First-principles data

According to HSE06, Li3Y2NpSe6 in C2/m has a calculated least direct gap of 2.10 eV.

At the r²SCAN+rVV10 level, triclinic RbAg2SnCl8 in #2 shows a states at Fermi level with spin-orbit coupling of 0.14 per eV per atom.

According to HSE06, orthorhombic NaGe3AsP2 in #26 has a calculated band gap of 1.7 eV.

At the r2SCAN level, LaCo2Cu in Pmmn shows a mean Bader charge (La) of 1.33 e, a mean Bader charge (Co) of -0.41 e and a mean Bader charge (Cu) of -0.52 e.

At the r²SCAN shifted to the HSE06 gap level, cubic Cs4CaPu3O12 in #229 shows a refractive index at long wavelengths of 2.34, an electronic permittivity of 5.46, a refractive index at 589 nm of 3.50, an onset of direct absorption at 1 per μm of 2.09 eV, a calculated onset above band gap of 0.22 eV and an onset of direct absorption at 10 per μm of 2.12 eV.

According to r²SCAN+rVV10, orthorhombic KCeAuS3 in #63 has a formation energy of -1.5 eV/atom.

At the r2SCAN level, tetragonal NbPd5As in #123 shows a mean Bader charge (Nb) of 1.50 e, a mean Bader charge (Pd) of -0.31 e and a mean Bader charge (As) of 0.04 e.

According to r2SCAN, orthorhombic AgZn14Al in #38 has a mean Bader charge (Ag) of -0.69 e, a mean Bader charge (Zn) of -0.02 e and a mean Bader charge (Al) of 1.02 e.

According to r2SCAN, hexagonal Ag7Zn2 in #189 has an elastic constant (C11) of 155 GPa, an elastic constant (C12) of 83.5 GPa, an elastic constant (C13) of 75.0 GPa, an elastic constant (C33) of 151 GPa and an elastic constant (C44) of 19.4 GPa.

At the r²SCAN+U level, orthorhombic Zn3MnO4 in #31 shows an electrons per atom (filled shells, Zn 3d) of 9.9, a band centre from the valence band top (filled shells, Zn 3d) of -5.30 eV, an electrons per atom (filled shells, Mn 3d) of 5.2, a band centre from the valence band top (filled shells, Mn 3d) of -2.34 eV, an electrons per atom (filled shells, O 2p) of 5.4 and a band centre from the valence band top (filled shells, O 2p) of -3.74 eV.

According to r2SCAN, tetragonal Y5AuAl4 in #123 has a plasma frequency of 3.16 eV, a rms Fermi velocity of 4.46 ×10⁵ m/s, a resistivity times mean free path of 24.5 ×10⁻¹⁶ Ω m², a lowest plasma frequency of 2.03 eV, a highest plasma frequency of 3.59 eV and a resistivity times mean free path along best axis of 18.7 ×10⁻¹⁶ Ω m².

According to r2SCAN, cubic ScAg3 in #223 has a states at the Fermi level per eV per atom of its element (Sc 3d) of 0.070 and a states at the Fermi level per eV per atom of its element (Ag 4d) of 0.007.